Simulation summary

- beta-trisilicon tetranitride, Si-site Rh, in its lowest form at each charge: DD-r2SCAN (remark: the supercell may bias an open shell's anisotropy; not checked against measurements) algebraically smallest eigenvalue of Pij, the elastic dipole tensor, in the -1 charge state with EF at the valence-band edge (positive if the crystal expands) 4.2 eV, P2 (principal elastic dipole components ordered P1 ≤ P2 ≤ P3, positive = expansive), q = -1, EF = E_VBM 18.5 eV, elastic dipole tensor, max. principal value (q = -1, EF at VBM, > 0 for expansion) 22.1 eV
- the gas-phase reaction Ti(SiMe3)(NMe2)3 → Ti(NMe2)3 + SiMe3: PBE0-D3(BJ) length of the Ti-Si bond to the dissociating ligand before dissociation 2.604 Å, total bond order to the leaving ligand (Wiberg-Mayer analysis) 0.77, relaxed force constant of the breaking bond 105 N/m, sum of Bader atomic charges over the leaving ligand in the reactant -0.38 e, electronic dissociation energy with fragments kept at their geometries in the reactant 248 kJ/mol
- gas-phase reaction Sc(C5Me5)3 → Sc(C5Me5)2 + C5Me5: a collision-limit estimate on PBE0-D3(BJ) (remark: not checked against measurements; at the collision or kT/h limit) log10 k∞ (s⁻¹), upper bound, 300 °C 13.1, log10 k∞ (s⁻¹), upper bound, 400 °C 13.1
- a-Ga₂O₃, O atom (bonded to 3 Ga; 3.47 Å from the defect) at an O vacancy holding two H (charge +2; as one H on metal and a hydroxyl; the missing O was bonded to 4 Ga; nearest metals Ga at 1.8 Å, Ga at 2.1 Å, Ga at 2.2 Å, Ga at 2.4 Å and Ga at 3.3 Å): LAK on r2SCAN geometries (remark: such values missed their lab check; a learned potential made the glass) ¹⁷O quadrupolar coupling constant C_Q 3.29 MHz
- gas-phase reaction Al(hfac)3 + H2O → Al(OH)(hfac)2 + Hhfac, hfac: hexafluoroacetylacetonato: PBE0-D3(BJ) (remark: not checked against measurements; the saddle lies below the separated products; the barrier from the reactants' complex may be much higher) ΔH^‡ at 298 K for one step, referenced to isolated reactants 88.4 kJ/mol, activation entropy at 298 K and 1 bar for a single step, relative to separated reactants -131 J/(mol K)
- TiN(111), with a full layer of O in the places of the next N, and H on one O in three, reaction O-H* + MoO2Cl2 → O-MoOCl2(OH)*, 0.93 nm² cell: r2SCAN+rVV10 (remark: this method missed its lab check on barriers) transition-state level, with the zero of energy at the separated reactants -1.23 eV
- Al(C₂H₅)₃* fragmentation step giving Al(C₂H₅)₂* + C₂H₅* on a RhAl(110) slab with an Al/Rh mixed termination: harmonic transition-state theory on rev-vdW-DF2 (remark: this method missed its lab check on barriers) log10 of the forward rate constant in s⁻¹ at 200 °C 10.1, log10 of the forward rate constant in s⁻¹ at 300 °C 10.5, log10 of the forward rate constant in s⁻¹ at 400 °C 10.8, log10 of the backward rate constant in site⁻¹ s⁻¹ at 300 °C and unit coverages 8.5, log10 of the reaction probability per gas-surface collision at 300 °C 0.0
- amorphous SiO2 of low density, reaction Si-O + HF → Si-F + H-O of one molecule with one Si-O bond, at one 1.62 Å bond picked as typical, with the attacked Si bonded to 4 O, and the leaving O to 2 Si at an angle of 125° to the bond: r2SCAN+rVV10 (remark: this method missed its lab check on reaction energies; the glass is a bond-switching model; the attacked bond doesn't fully break) ΔG_rxn (25 °C, each gas at 1 bar) 1.05 eV, ΔG_rxn (400 °C, each gas at 1 bar) 1.65 eV, ΔG_rxn (900 °C, each gas at 1 bar) 2.42 eV
- gas-phase reaction TaHF4 → TaF3 + HF: ωB97M(2)//PBE0-D3(BJ) (remark: not checked against measurements) reaction enthalpy at 298 K 277.2 kJ/mol
- clean (100) facet of Cu, reaction SiMe3(NMe2) → C5H14NSi* + H* (by C-H scission; SiMe3(NMe2) = (dimethylamino)trimethylsilane), 1.01 nm² cell: RPBE//r2SCAN+rVV10 (remark: not checked against measurements) reaction energy with the products still adsorbed, referenced to the separated reactants 1.46 eV
- Ag substituting for Ni at the (110) twin boundary in MnP-type NiSi, one solute atom per 0.68 nm²: DFT (PBEsol) (remark: not checked against measurements) E_seg,min (from a substitutional site in bulk NiSi, negative if bound) -0.36 eV
- hydrogenated amorphous carbon (a-C:H) with 36% H (modelled as C96H54), one Cl2 molecule, at one cell's lowest site, centred 1.66 Å from the nearest atom of the undisturbed glass, closest contact Cl to H 1.93 Å: PBE0-D3(BJ) on r2SCAN+rVV10 geometries (remark: not checked against measurements; the glass is a bond-switching model; for the intact gas, which may also react with the glass) incorporation energy E_inc (free-gas reference, negative means bound) 4.10 eV